Calculated properties

Compound  Theory  Remark  Dissociation energy at 0 K [eV]
gas-phase elimination of atomic oxygen from AlO(OH)⁺ yielding Al(OH)⁺  ωB97M-V//ωB97X-D3(BJ)  not checked against measurements  3.66
gas-phase elimination of atomic chlorine from PFCl2⁺ yielding PFCl⁺  ωB97M-V//ωB97X-D3(BJ)  not checked against measurements  1.94
Cl⁻ formation from gas-phase SiClBrI2⁻ by neutral loss of SiBrI2  ωB97M-V//ωB97X-D3(BJ)  not checked against measurements  2.42
gas-phase elimination of atomic bromine from SeOBr⁺ yielding SeO⁺  ωB97M-V//ωB97X-D3(BJ)  not checked against measurements  2.28